DFT (PBEsol) gives a Ge-on-Si substitution (Ge_Si) in orthorhombic barium gallium silicide Ba2Ga3Si in Fmmm, orthorhombic (1 out of 4) a density of states within about 0.4 eV of the Fermi energy of 0.518 states/eV per atom. MS-PBEl predicts that Ba4CuAu2 in C2/m has a density of states within about 0.4 eV of the Fermi energy of 0.768 states/eV per atom. HISS predicts that Co substituting for Pt in La2ScPt2 in P4/mbm (1 in 12) has a density of states within about 0.4 eV of the Fermi energy of 0.756 states/eV per atom. r2SCAN meta-GGA gives an O-on-C substitution (O_C) in hexagonal zirconium tantalum aluminum carbide ZrTaAlC in P63mc, hexagonal (25% O doping) a density of states within about 0.4 eV of the Fermi energy of 0.306 states/eV per atom. HISS+SOC predicts that orthorhombic ordered Co2HfSi1.5Ge0.5 in Amm2, orthorhombic has a density of states within about 0.4 eV of the Fermi energy of 0.271 states/eV per atom. DFT-LDA predicts that trigonal Ge2PV6 in P31m, trigonal has a density of states within about 0.4 eV of the Fermi energy of 0.898 states/eV per atom. SCAN+rVV10 predicts that cubic Y6Pt13Ga4 intermetallic in Im-3m, cubic has a density of states within about 0.4 eV of the Fermi energy of 0.324 states/eV per atom. HSE06 hybrid DFT predicts that a neutral C interstitial in Zr2N in P-3m1 (27-atom cell) has a density of states within about 0.4 eV of the Fermi energy of 0.500 states/eV per atom. r2SCAN meta-GGA gives a neutral Cu vacancy (V_Cu) (site 4 of 11) in monoclinic copper antimonide Cu11Sb3 in Pm, monoclinic (periodic cell with 28 atoms) a density of states within about 0.4 eV of the Fermi energy of 0.259 states/eV per atom. DFT (PBEsol) predicts that a neutral S vacancy (V_S) in tetragonal titanium copper sulfide TiCu3S4 in I-42m, tetragonal (periodic cell with 32 atoms) has a density of states within about 0.4 eV of the Fermi energy of 0.545 states/eV per atom. HSE06 hybrid DFT gives Zr3InB in Pm-3m a density of states within about 0.4 eV of the Fermi energy of 0.420 states/eV per atom, a GH of 91.45 GPa, an aggregate Young's modulus Y (VRH) of 220.0 GPa, a stiffness matrix element C11 of 280.4 GPa, a stiffness matrix element C12 of 44.83 GPa and a stiffness matrix element C44 of 77.15 GPa. HSE06 hybrid DFT gives an Ag-on-Ni substitution (Ag_Ni) in orthorhombic nickel diphosphide in Pnnm, orthorhombic (12.5% Ag doping) a density of states within about 0.4 eV of the Fermi energy of 0.213 states/eV per atom. HSE06 hybrid DFT predicts that a neutral Ag-on-Sc antisite defect (Ag_Sc) (next to 6 Ag, 4 Mg and 4 Sc) in triclinic Mg2Sc3Ag3 intermetallic in P-1, triclinic (periodic cell with 32 atoms) has a density of states within about 0.4 eV of the Fermi energy of 0.515 states/eV per atom. r2SCAN meta-GGA gives a Cd-on-Mn substitution (Cd_Mn) in tetragonal VCr2Mn intermetallic in I4/mmm, tetragonal (1 out of 8) a density of states within about 0.4 eV of the Fermi energy of 0.704 states/eV per atom. MS-PBEl predicts that a W-on-Ti substitution (W_Ti) in B11 AgTi (1 out of 16) has a density of states within about 0.4 eV of the Fermi energy of 0.641 states/eV per atom. DFT (PBEsol) predicts that monoclinic ordered Hf0.5Ti0.5VO4 in Pm, monoclinic has a density of states within about 0.4 eV of the Fermi energy of 0.220 states/eV per atom, a spin polarisation in the vicinity of the Fermi level of 79.89 %, a largest local spin magnetic moment μ_spin of 0.996 μB and a mixing energy relative to TiVO4 and HfVO4 in the Pmc21 structure of -0.757 meV atom⁻¹. DFT (PBEsol) predicts that Mg4Y5Ag in P4/mmm has a density of states within about 0.4 eV of the Fermi energy of 1.023 states/eV per atom. HSE06 hybrid DFT predicts that Mg4La2PtLi in Pm has a density of states within about 0.4 eV of the Fermi energy of 0.507 states/eV per atom. DFT-LDA predicts that tetragonal ordered Hf0.5Zr0.5Pt in P4mm, tetragonal has a density of states within about 0.4 eV of the Fermi energy of 0.867 states/eV per atom. HSE06 hybrid DFT predicts that a La-on-W substitution (La_W) in hexagonal WAl5 intermetallic in P6322, hexagonal (25% La doping) has a density of states within about 0.4 eV of the Fermi energy of 0.243 states/eV per atom. DFT (PBEsol) gives rhombohedral yttrium cobalt germanide Y2Co3Ge in R-3m, rhombohedral (remark: doubtful: the cells may be in different spin or electronic states, so their differences needn't come from the stated change) a density of states within about 0.4 eV of the Fermi energy of 1.105 states/eV per atom. AM05 gives orthorhombic Ba6Mg5Ag intermetallic in Cmmm, orthorhombic a density of states within about 0.4 eV of the Fermi energy of 0.879 states/eV per atom. HSE06 hybrid DFT gives Au substituting for Rh in Mg4RhCu3 in P4/mmm (1 in 4) a density of states within about 0.4 eV of the Fermi energy of 0.307 states/eV per atom. r2SCAN meta-GGA gives a neutral Co-on-Hf antisite defect (Co_Hf) (next to 4 Co and 4 Fe) in trigonal Hf3FeCo2 intermetallic in P-3m1, trigonal (periodic cell with 36 atoms) a density of states within about 0.4 eV of the Fermi energy of 0.467 states/eV per atom, a spin polarisation in the vicinity of the Fermi level of 30.96 %, a cell spin magnetic moment of 14.26 μB and a largest local spin magnetic moment μ_spin of 1.993 μB.